Calculated properties

intermediate in the aqueous cleavage of the Si-O bond of Si(CH3)3-OSi(OH)3 (a cluster model of a silylated oxide or low-k film) by HO2⁻ (keeping its O-O bond), 3 further explicit waters, etchant at 1 mol/L, associative path; at this point: adduct | ωB97M-V/SMD//B3LYP-D4 | Si-O Wiberg bond order (bond to the leaving group): 0.43 | intrinsic atomic orbital charge on the central Si: 1.50 e | intrinsic atomic orbital charge on the leaving O: -1.03 e
first intermediate in the aqueous cleavage of the Si-O bond of SiF3-OSiH3 (a cluster model of SiO2) by water (helped by F⁻), 3 further explicit waters, etchant at 1 mol/L, associative path; at this point: adduct | ωB97M-V/SMD//B3LYP-D4 | Si-O Wiberg bond order (bond to the leaving group): 0.69 | intrinsic atomic orbital charge on the central Si: 2.04 e | intrinsic atomic orbital charge on the leaving O: -1.03 e
TS2 of the aqueous Si(OH)2F-OSi(OH)3 + H2O reaction assisted by H2SO4 (Si–O cleavage, cluster model of SiO2), 3 further explicit waters, etchant at 1 mol/L, its parts already together, associative path; at this point: H transfer | ωB97M-V/SMD//B3LYP-D4 | Si-O Wiberg bond order (bond to the leaving group): 0.56 | intrinsic atomic orbital charge on the central Si: 1.94 e | intrinsic atomic orbital charge on the leaving O: -1.05 e
second reaction intermediate of Si-O bond breaking in the wet etching of SiO2 by aqueous OH⁻ (cluster model SiF3-OSi(OH)2F), 3 further explicit waters, etchant at 1 mol/L, associative path; at this point: adduct | ωB97M-V/SMD//B3LYP-D4 | Si-O Wiberg bond order (bond to the leaving group): 0.66 | intrinsic atomic orbital charge on the central Si: 2.01 e | intrinsic atomic orbital charge on the leaving O: -1.03 e
the first intermediate in the aqueous cleavage of the Si-O bond of Si(OH)3-OAs(OH)2 (a cluster model of arsenic-doped oxide) by HF with H3O⁺, 3 further explicit waters, etchant at 1 mol/L, its parts already together, associative path; at this point: adduct | ωB97M-V/SMD//B3LYP-D4 | Si-O Wiberg bond order (bond to the leaving group): 0.68 | intrinsic atomic orbital charge on the central Si: 1.91 e | intrinsic atomic orbital charge on the leaving O: -0.96 e | Si-F Wiberg bond order (new bond): 0.52
second transition state in the aqueous cleavage of the Si-O bond of Si(OH)3-OAs(OH)2 (a cluster model of arsenic-doped oxide) by OH⁻, 3 further explicit waters, etchant at 1 mol/L, associative path; at this point: Si-O breaks | ωB97M-V/SMD//B3LYP-D4 | Si-O Wiberg bond order (bond to the leaving group): 0.28 | intrinsic atomic orbital charge on the central Si: 1.86 e | intrinsic atomic orbital charge on the leaving O: -0.97 e
first TS of Si-O cleavage (SiO2 cluster model Si(OH)3-OSi(OH)3, etching species F⁻, aqueous), 3 further explicit waters, etchant at 1 mol/L, associative path; at this point: Si-F forms | ωB97M-V/SMD//B3LYP-D4 | Si-O Wiberg bond order (bond to the leaving group): 0.69 | intrinsic atomic orbital charge on the central Si: 1.91 e | intrinsic atomic orbital charge on the leaving O: -1.03 e | Si-F Wiberg bond order (forming bond): 0.25
TS1 (aqueous Si–O cleavage by HF2⁻, SiF3-OSiH3 cluster model of SiO2), 3 further explicit waters, etchant at 1 mol/L, associative path; at this point: Si-F forms and H transfer | ωB97M-V/SMD//B3LYP-D4 | Si-O Wiberg bond order (bond to the leaving group): 0.78 | intrinsic atomic orbital charge on the central Si: 2.09 e | intrinsic atomic orbital charge on the leaving O: -1.02 e | Si-F Wiberg bond order (forming bond): 0.16
second TS in the Si-O bond-breaking reaction of the SiO2 model cluster Si(OH)3-OSi(OH)3 with HF2⁻(aq), 4 further explicit waters, etchant at 1 mol/L, associative path; at this point: Si-O breaks and H transfer | ωB97M-V/SMD//B3LYP-D4 | Si-O Wiberg bond order (bond to the leaving group): 0.39 | intrinsic atomic orbital charge on the central Si: 1.92 e | intrinsic atomic orbital charge on the leaving O: -0.93 e
second TS in the Si-O bond-breaking reaction of the SiO2 model cluster Si(OSiH3)2F-OSiH3 with NH2O⁻(aq), 3 further explicit waters, etchant at 1 mol/L, associative path; at this point: Si-O forms | ωB97M-V/SMD//B3LYP-D4 | Si-O Wiberg bond order (bond to the leaving group): 0.59 | intrinsic atomic orbital charge on the central Si: 1.86 e | intrinsic atomic orbital charge on the leaving O: -1.02 e | Si-O Wiberg bond order (forming bond): 0.09
intermediate in the aqueous cleavage of the Si-O bond of Si(OH)-O at a corner of the cage Si4O6, whose other corners bear H (a cluster model of SiO2) by acid hydrolysis with H3O⁺, 3 further explicit waters, etchant at 1 mol/L, associative path; at this point: adduct | ωB97M-V/SMD//B3LYP-D4 | Si-O Wiberg bond order (bond to the leaving group): 0.60 | intrinsic atomic orbital charge on the central Si: 1.88 e | intrinsic atomic orbital charge on the leaving O: -0.99 e
second intermediate in the aqueous cleavage of the Si-O bond of SiH2(OH)-OSiH3 (a cluster model of hydrogen silsesquioxane) by HF with H3O⁺, 3 further explicit waters, etchant at 1 mol/L, its parts already together, associative path; at this point: adduct | ωB97M-V/SMD//B3LYP-D4 | Si-O Wiberg bond order (bond to the leaving group): 0.46 | intrinsic atomic orbital charge on the central Si: 1.41 e | intrinsic atomic orbital charge on the leaving O: -0.97 e | Si-F Wiberg bond order (new bond): 0.47